Computed values

Crystal, Symmetry, Method, Magnetic moment [μB/atom]
NaYHg₄O₄, C2/c, r2SCAN, 0.00
GaZr₄Se₄S₄, F4̄3m, PBE, 0.00
KFeAlH6, F-43m, PBE, 0.00
ScNbAl6, P4/mmm, r2SCAN, 0.00
FeScO₃, Pnma, r2SCAN+U, 0.00
Y2RhPt5, I4122, PBE, 0.00
NbMoSi₄, P6₄22, r2SCAN, 0.00
GdAu₂, Imma, r2SCAN, 2.49